Simulation summary

Q: What does DFT (r2SCAN) give for an O atom (bonded to 3 In and 1 Zn; 2.85 Å from the defect) at interstitial H (charge -1; as H on metal; nearest metals Zn at 1.6 Å, Zn at 1.8 Å, Ga at 2.8 Å, Ga at 3.0 Å and In at 3.1 Å) in amorphous InGaZnO4 (cooled at 3 K/ps) (remark: not checked against measurements; a learned potential made the glass; usually not the lowest form at this charge; without the cell's charged background, about 0.2 eV higher per unit of positive charge; with the core hole its sign may differ)?
A: The ΔE_B(O 1s, initial state) with respect to the pristine-film O average is -0.19 eV and the O 1s binding energy shift without final-state effects, relative to the same atom in the absence of the defect is 0.10 eV.